Computed values

Calculations on F hopping along the coincidence-site interface of Ir(111) with Si-terminated cubic 3C-SiC(111) (periodic interface cell with 4:3 surface cells, 30° between the lattices, SiC strain 1.9% × 1.9%) with DFT (r2SCAN) (remark: this method missed its lab check; an idealized interface) yield an E<sub>m</sub> of the substitutional F–Ir vacancy pair along [-101] of 3.01 eV, an E<sub>m</sub> of the substitutional F–Ir vacancy pair along [1-21] of 3.01 eV, an E<sub>m</sub>(F_i) along [-101] of 0.89 eV and an E<sub>m</sub>(F_i) along [1-21] of 0.89 eV.